## AlSc$_2$Y$_2$N$_5$(100) surface [No. 12], d$_{slab}$ = 9.4 Å
r2SCAN results
specific surface energy: 2.99 J m-2

## In$_2$ZnLa$_3$(10$\bar{1}$0) surface [No. 164], d$_{slab}$ = 9.4 Å
r2SCAN results
specific surface energy: 0.84 J m-2

## Sn$_6$Mn$_6$Hf(10$\bar{1}$1) surface [No. 191], d$_{slab}$ = 12.2 Å
AM05 results
remark: doubtful: it includes the strain energy of another functional's geometry
specific surface energy: 1.49 J m-2

## Nb$_2$ScB$_6$(10$\bar{1}$0) surface [No. 191], d$_{slab}$ = 4.6 Å
r2SCAN+D3(BJ) results
specific surface energy: 4.25 J m-2

## Ni$_2$HfSi$_2$(100) surface [No. 129], d$_{slab}$ = 5.5 Å
HSE06 results
remark: doubtful: it includes the strain energy of another functional's geometry
specific surface energy: 2.23 J m-2

## PtCuZn3 [C2/c], (001) surface, 4.3 Å film
AM05 results
remark: doubtful: it includes the strain energy of another functional's geometry
specific surface energy: 1.55 J m-2

## Ag$_3$CaSr$_2$(11$\bar{2}$0) surface [No. 164], d$_{slab}$ = 8.0 Å
r2SCAN+D3(BJ) results
specific surface energy: 0.73 J m-2

## ZnYAsO(11$\bar{2}$0) surface [No. 166], d$_{slab}$ = 9.8 Å
PBEsol results
specific surface energy: 0.86 J m-2

## PtSbSe [Pmn21], (010) surface, 5.2 Å film
MACE-MPA-0 (machine-learned potential) results
specific surface energy: 1.13 J m-2

## Ni$_5$Pt$_4$(110) surface [No. 12], d$_{slab}$ = 6.7 Å
r2SCAN results
specific surface energy: 2.26 J m-2

## AlCu$_2$Co$_2$(001) surface [No. 139], d$_{slab}$ = 21.3 Å
BEEF-vdW results
remark: doubtful: it includes the strain energy of another functional's geometry
specific surface energy: 1.44 J m-2

## kotulskite (palladium monotelluride), (10$\bar{1}$0) surface plane, d$_{slab}$ = 3.6 Å
PBEsol results
specific surface energy: 0.47 J m-2

## NaO [Cmce], (110) surface, 10.7 Å film
PBEsol results
specific surface energy: 0.56 J m-2

## Hf4InSn [P4/mcc], (101) surface, 6.5 Å film
SevenNet-0 (machine-learned potential) results
specific surface energy: 1.23 J m-2

## Rh$_3$Nb(311) surface [No. 221], d$_{slab}$ = 4.6 Å
r2SCAN results
specific surface energy: 2.77 J m-2

## Al$_3$Co$_2$(10$\bar{1}$1) surface [No. 166], d$_{slab}$ = 9.4 Å
HSE12 results
remark: doubtful: it includes the strain energy of another functional's geometry
specific surface energy: 1.50 J m-2